Task: estimate the r2SCAN result for tetragonal ScHf2Si2 (scandium hafnium silicide) (P4/mbm) (remark: metallic, and in good metals electrons carry most of the heat).
Answer: K/μ 1.44, longitudinal sound velocity vL 5.52 km/s, transverse wave speed cT 3.32 km/s, mean sound velocity vm 3.67 km/s, T_Debye 415 K and lower limit of lattice thermal conductivity 0.98 W m-1 K-1

Task: estimate the r2SCAN result for triclinic BaAl2GeS6 (P1).
Answer: K/μ 1.91, longitudinal sound velocity vL 4.35 km/s, transverse wave speed cT 2.41 km/s, mean sound velocity vm 2.69 km/s, T_Debye 279 K and lower limit of lattice thermal conductivity 0.62 W m-1 K-1